DFT results

According to BEEF-vdW, FrKLiAuTe2 in P3m1 has a volume of 36.7 Å³/atom.
At the SCAN+rVV10 level, HgN6 in P21/c (+1.5% biaxial strain in the (100) plane) shows a calculated band gap of 2.63 eV.
At the SevenNet-0 (machine-learned potential) level, YGaAl2N4 in C2/m shows a bulk modulus of 153 GPa.
According to r²SCAN, Zr3TiCo4Ge4 in Pm (+1.6% uniaxial strain along [100]) has a lattice constant a of 6.575 Å, a lattice constant b of 3.877 Å, a lattice constant c of 7.081 Å, a density of 7.801 g/cm³, a mean distance to the nearest neighbour of 2.476 Å and a shortest distance from Zr to its first shell of neighbours of 2.682 Å.
According to PET-MAD-S 1.6 (machine-learned potential), W2CoIr in Pmma (-1.5% biaxial strain in the (010) plane) has a volume of 13.7 Å³/atom.
According to r²SCAN+D3(BJ), C8H26Al2N4 in P-1 (at 3 GPa) has a mean electron effective mass of 1.23 m_e.
According to r²SCAN, RhCo6 in C2/m (+1.5% biaxial strain in the (001) plane, other dimensions held) has a mean distance to the nearest neighbour of 2.489 Å, a shortest distance from Co to its first shell of neighbours of 2.468 Å and a longest distance from Co to its first shell of neighbours of 2.595 Å.
At the PBEsol level, Mg2GeO4 in I-42d (on the lattice of Mg2SiO4) shows a static dielectric constant of 10.0.
At the r²SCAN+rVV10 level, Bi2Sb2Te3 in R-3m shows an elastic constant C44 of 27.29 GPa, a Poisson's ratio (Hill average) of 0.264, a longitudinal speed of sound in a polycrystal of 2.896 km/s, a transverse speed of sound in a polycrystal of 1.641 km/s and an elastic Debye temperature of 168.8 K.
At the rMS-RPBEl level, Nb6Cr2Sn in Imm2 shows a density of states within about 0.2 eV of the Fermi level of 0.996 states/eV per atom.
At the rVV10 level, C4H8N2O2Se in P-1 (-0.5% biaxial strain in the (010) plane) shows a volume of 9.6 Å³/atom.
According to optPBE-vdW, MnFeCoNi in R3m (+1.5% biaxial strain in the (0001) plane) has a density of states within about 0.2 eV of the Fermi level of 1.420 states/eV per atom, a mean Fermi velocity of 2.456 10⁵ m/s, a spin polarisation near the Fermi level of -9.05 % and a largest spin moment on one atom of 2.164 μB.
According to r²SCAN, CaLaMn4Ge4 in P4/mmm (remark: doubtful) has an elastic constant C44 of 54.94 GPa, a Poisson's ratio (Hill average) of 0.211, a longitudinal speed of sound in a polycrystal of 4.961 km/s, a transverse speed of sound in a polycrystal of 3.003 km/s and an elastic Debye temperature of 365.5 K.
According to LAK, BeMnS2 in I-42d has a calculated smallest direct gap of 3.317 eV.
According to PBEsol, ordered NiZr0.5Ti0.5 in C2/m (at 5 GPa) has a volume of 14.3 Å³/atom.
According to LDA, Sc3Ru2Ga in P4/mmm (-1% biaxial strain in the (001) plane) has a density of states within about 0.2 eV of the Fermi level of 0.502 states/eV per atom.